Calculated properties

RbLiMg3O4 (Cm, monoclinic) by SevenNet-l3i5+D3(BJ) (machine-learned potential) (remark: without LO-TO splitting) => highest phonon wavenumber at q = 0 (without LO–TO splitting) 615 cm⁻¹
HfTi5In2 (Cmmm) by PBEsol (remark: doubtful: the average over energy may be far from the value at the Fermi level itself, and can even change the other way) => electronic DOS in a window of about ±0.4 eV centered on the Fermi energy 1.114 states/eV per atom